DFT results

Formula, Space group, System, Method, Remark, Result
Au1 Ru2 Y3, "P4/mmm, tetragonal", -, MS0, doubtful: it includes the strain energy of another functional's geometry, enthalpy of formation -0.56 eV per atom
Al4 In1 Y5, "P4/mmm, tetragonal", "(110) surface plane, film thickness 5.1 Å", HSE, -, vacuum work function 3.13 eV
H3 Mg1 Ni2, "Cmce, orthorhombic", "(110) surface plane, film thickness 6.0 Å", GGA-PBEsol, -, electronic DOS in a window of about ±0.2 eV centered on the Fermi energy 0.293 states/eV per atom
Ge6 Si9 Sn1, "Pm, monoclinic", -, MS-B86bl, -, calculated largest gap near E_F 0.252 eV; calculated energy gap between occupied and unoccupied states 0.252 eV
monoclinic YNbO4, -, "Na on the Nb site, 1 in every 4 substituted", r²SCAN, -, net spin magnetic moment per cell 4 μ_B; maximum spin magnetic moment on a single atom 0.818 μ_B
Ag2 Ca1 Ga1 S4, "I-42m, tetragonal", "(100) surface plane, film thickness 13.6 Å", HISS, -, vacuum work function 7.04 eV
YCuSi, P4/nmm, "neutral Cu vacancy, 24-atom cell", r²SCAN, -, electronic DOS in a window of about ±0.4 eV centered on the Fermi energy 0.334 states/eV per atom
BaSrSH2, C2/m, -, WC, -, directional harmonic mean hole mass ⟨1/m_h*⟩⁻¹ 0.564 m_0; G_H 25.13 GPa; VRH Young's modulus 62.96 GPa; maximum zone-centre phonon frequency ω_max of the modelled cell 848.3 1/cm; excess enthalpy over a mechanical mixture of P-3m1 Ba2SH2 and P-3m1 Sr2SH2 10.59 meV atom⁻¹; ν_VRH 0.253